Computed values

Within PET-OMat-S (machine-learned potential), CdMgSSe (#156) is found to have a shear modulus (VRH average) of 16.78 GPa, a polycrystalline Young's modulus (Hill) of 45.06 GPa, a second-order elastic constant C11 of 71.52 GPa, a second-order elastic constant C12 of 39.59 GPa, a second-order elastic constant C13 of 32.43 GPa and a second-order elastic constant C33 of 78.43 GPa. ordered Cs0.5Rb0.5Br (#164) was studied in PBEsol, where its average volume per atom equals 43.2 Å3/atom.